{"formula": "rhombohedral Co15 Cr1 Sc8", "sg": "#166", "xc": "DFT-r2SCAN", "enthalpy of formation [eV atom⁻¹]": -0.24}